First-principles data

We ran r2SCAN on triclinic silver zinc gallium sulfide AgZn3GaS5 in #1 and found that its E_form is -0.83 eV per atom.
When monoclinic sodium gold zirconium oxide NaAu3Zr2O6 in #12 is calculated with r2SCAN, the E_form is -2.09 eV per atom.
When orthorhombic lead titanium oxide PbTi2O5 in #62 (no spin) is calculated with r2SCANh, the E_form is -2.84 eV per atom.
When orthorhombic ZnCdRb2H2Te2 in #26 is calculated with r2SCAN+rVV10, the E_form is -0.62 eV per atom.
We ran HSEsol on tetragonal LiCd15Ge15BiAs32 in #81 and found that its E_form is -0.13 eV per atom.
We ran r2SCAN on tetragonal Sr2LiTeF3 in #129 and found that its E_form is -3.27 eV per atom.
When orthorhombic platinum lead antimonide Pt2PbSb in #59 is calculated with PBEsol, the E_form is -0.33 eV per atom.
When rhombohedral strontium bismuth sulfide Sr4Bi2S7 in #166 is calculated with HSE06+D3, the E_form is -1.66 eV per atom.
We ran r2SCAN on Ti4Pt2B9 in P3m1 and found that its E_form is -0.88 eV per atom.
When monoclinic Mn2Co4Cu3CsO12 in #12 is calculated with r2SCAN+U, the E_form is -1.39 eV per atom.
When trigonal nickel gallium aluminum silicide Ni2GaAlSi in #156 is calculated with r2SCAN, the E_form is -0.50 eV per atom.
When tetragonal In13Cd2Pt8LiCs in #115 is calculated with r2SCAN+rVV10, the E_form is -0.53 eV per atom.
When triclinic Lu7TlGe4O20 in #2 is calculated with r2SCAN, the E_form is -2.89 eV per atom.
When monoclinic GaO2H2F in #5 is calculated with vdW-DF3-opt2, the E_form is -1.69 eV per atom.
We ran r2SCAN+rVV10 on triclinic silver telluride Ag2Te in #1 and found that its E_form is -0.05 eV per atom. Experimentally, Ag2Te (orthorhombic) has a formation enthalpy of -36 kJ/mol (298 K).
When Sr2Sc5In3O2 in I4/mmm is calculated with r2SCAN, the E_form is -1.43 eV per atom.